Simulation summary

r2SCAN+rVV10 gives SbAs2 (C2/m) a bare Drude plasma energy of 3.31 eV, a minimum unscreened plasma energy over polarizations of 0.73 eV, a first (lowest) plasmon energy of 16.72 eV, a solar absorptance at zero transmittance of 55 %, a daylight transmission at 10 nm thickness of 35 % and a hyperbolic spectral bandwidth Δ(ħω) of 0.93 eV.
r2SCAN gives In12Sn3Bi (P4/mmm) a density of electronic states at εF of 0.45 per eV per atom.
r2SCAN predicts that HfCoSn (P-62m) has a number of electrons in occupied 5p states per Sn atom of 3.0 and a Sn 5p-band center vs. EF (occupied states) of -3.77 eV.
r2SCAN gives LaVAs3 (Pbcm) an As 4s-band center vs. EF (occupied states) of -10.85 eV, a number of electrons in occupied 4p states per As atom of 3.5 and an As 4p-band center vs. EF (occupied states) of -3.01 eV.
r2SCAN predicts that SrZrGeO5 (C2/c) has a number of electrons in occupied 2p states per O atom of 5.1 and a VBM-referenced center of mass of the occupied O 2p partial DOS of -1.88 eV.
r2SCAN gives La3PtGa10 (Pmmm) a free-carrier plasma frequency of 3.18 eV, a vF,rms of 5.32 ×10⁵ m/s, a ρ0 × λ of 27.2 ×10⁻¹⁶ Ω m², a minimum plasma energy ħω_p of 2.00 eV, a largest intraband plasma frequency of 3.68 eV and a ρ0λ along the best axis of 20.2 ×10⁻¹⁶ Ω m².
HSE06 gives CmSF (P4/nmm) a calculated VBM–CBM gap of 2.3 eV.
r2SCAN gives ScMoRh6 (P4/mmm) a shear modulus G of 143 GPa, a tensile modulus of 360 GPa, a lateral contraction ratio ν of 0.26, a mass density of 11 g/cm^3, a B of 245 GPa and a universal anisotropic index of 0.40.
r2SCAN+rVV10 gives AgSn4Se5 (I4/m) a heat of formation of -0.4 eV/atom.
r2SCAN gives AgIn4SnS8 (R3m) a density of electronic states at εF of 0.19 per eV per atom.
r2SCAN+rVV10 predicts that C13H13BrO3S (P-1) has a heat of formation of -0.2 eV/atom.
r2SCAN+U gives Rb2Cu3F8 (C2/m) an average Bader volume per Rb atom of 26.3 Å^3, an average Bader volume per Cu atom of 9.8 Å^3 and an average Bader volume per F atom of 15.2 Å^3.
r2SCAN predicts that Sr3MgV2O9 (P-3m1) has an effective mass of electrons of 1.30 m_e.
r2SCAN predicts that Sc2PdSi3 (P6/mmm) has a number of electrons in occupied 3d states per Sc atom of 1.9, a Sc 3d-band center vs. EF (occupied states) of -2.34 eV, a number of electrons in occupied 4d states per Pd atom of 9.3, a Pd 4d-band center vs. EF (occupied states) of -4.39 eV, a number of electrons in occupied 3p states per Si atom of 3.1 and a Si 3p-band center vs. EF (occupied states) of -4.03 eV.
r2SCAN+U gives MgPuO4 (P2_1/c) a V/N of 13 Å³ per atom.
r2SCAN+rVV10 predicts that Tl3Sc3ZrTe8 (R-3m) has a V/N of 32 Å³ per atom.
r2SCAN+rVV10 predicts that WMo2S6 (P-6m2) has an effective mass of electrons of 0.72 m_e.
r2SCAN gives Y2Pt3InAl4 (P-4m2) a bulk resistivity times mean free path along the axis where the product is largest of 34.2 ×10⁻¹⁶ Ω m².
r2SCAN gives Zr6MnBi2 (P-62m) a number of electrons in occupied 6p states per Bi atom of 3.6 and a Bi 6p-band center vs. EF (occupied states) of -3.49 eV.
r2SCAN+rVV10 predicts that Sn4Sb2AsSe (Fmm2) has a bulk resistivity times mean free path along the axis where the product is largest of 22.2 ×10⁻¹⁶ Ω m².
r2SCAN gives the 119Sn Mössbauer spectrum of NiSn (P63/mmc) a Sn isomer shift δ (vs. CaSnO3 or SnO2) of 1.85 mm/s, a Sn Mössbauer ΔEQ of -0.75 mm/s, a Vzz(Sn) of 9.07 ×10²¹ V/m² and an EFG asymmetry parameter η at the Sn site of 0.00.
r2SCAN gives HfCo2Ga5 (I4/mmm) an on-site magnetic moment m_Co of 0.44 μ_B.
r2SCAN predicts that Pd2AgAs (P4/mmm) has a shortest Pd–As bond length of 2.66 Å and a shortest Pd–Ag bond length of 2.85 Å.
r2SCAN predicts that WRu2Ir (Amm2) has an imaginary part of the interband dielectric function at 0.5 eV of 103, an imaginary part of the interband dielectric function at 0.75 eV of 49, an imaginary part of the interband dielectric function at 1 eV of 36, an imaginary part of the interband dielectric function at 1.25 eV of 37, an imaginary part of the interband dielectric function at 1.5 eV of 38 and an imaginary part of the interband dielectric function at 2 eV of 41.